Simulation summary

We ran DFT-PBEsol on an ordered substitutional alloy with Be occupying 1/16 of the W sites in W [Im-3m] (neutral W15Be cell of symmetry Pm-3m, in tension along [100], other stresses relaxed) and found that its true axial stress σt under 1% tensile strain is 3.76 GPa, its true axial stress σt under 2.5% tensile strain is 8.90 GPa, its true axial stress σt under 5% tensile strain is 16.1 GPa, its true axial stress σt under 7.5% tensile strain is 21.3 GPa, its true axial stress σt under 10% tensile strain is 24.1 GPa and its true axial stress σt under 12.5% tensile strain is 25.1 GPa.